{"formula": "tetragonal FeMoTa2", "sg": "#123", "xc": "DFT (PBEsol)", "Young's modulus (Voigt–Reuss–Hill average) [GPa]": 226.1, "second-order elastic constant C11 [GPa]": 393.0, "second-order elastic constant C12 [GPa]": 165.3, "second-order elastic constant C13 [GPa]": 155.6, "second-order elastic constant C33 [GPa]": 421.9, "second-order elastic constant C44 [GPa]": 64.22}